| Crystal | Symmetry | System | Functional | Remark | Result |
|---|---|---|---|---|---|
| trigonal Ca2SrBaO2Te2 | P3m1 | - | DFT-r2SCAN | - | total (electronic + ionic) dielectric constant 12 |
| monoclinic TiZrSe3S3 | Pm | - | r2SCAN+D3(BJ) | - | mean nearest-neighbor distance dNN(S) 2.336 Å; mean nearest-neighbor distance dNN(Se) 2.331 Å |
| Mg2CdZn2Se5 | I-4m2 | - | MACE-MPA-0 (machine-learned potential) | - | bulk modulus K 48 GPa |
| monoclinic AlGaIn2Se4 | C2 | biaxially strained by +3% in the (001) plane | DFT-r2SCAN | without LO-TO splitting | maximum zone-center phonon frequency (no LO-TO splitting) 360 cm-1 |
| hexagonal Sc2TeSe | P-6m2 | - | DFT-PBEsol | - | bulk resistivity at room temperature 46 micro-ohm cm |
| monoclinic Ga2Na2S3Se | C2 | - | DFT-HSE06 | - | cell volume per atom 24 Å3/atom |
| tetragonal Sn2Co2Ba | I4/mmm | - | DFT-HSE06 | doubtful: the cell isn't fully relaxed | net spin moment 0.9 μB/atom |
| tetragonal silver tetraiodocadmate | P-42m | - | DD-PBE0 | - | theoretical band gap 3.3 eV |
| cubic IrRuMoMg | F-43m | constrained to the MgTaRuIr lattice | DFT-r2SCAN | - | density of states within about 0.2 eV of the Fermi energy 0.948 states/eV per atom; ⟨vF⟩ 2.199 10⁵ m/s; near-EF spin polarization 68.44 %; largest local magnetic moment (spin contribution) 0.377 μB |
| tetragonal Ni2SrBaSi2 | P4mm | constrained to the BaCaNi2Si2 lattice | DFT-HSE06 | - | theoretical band gap 0.0 eV |
| orthorhombic NiNbTi | Fmmm | - | DFT-PBEsol | - | bulk resistivity at room temperature 70 micro-ohm cm |
| orthorhombic SnGe2SiO8 | Immm | - | TM | - | ΔEf -2.0 eV per atom |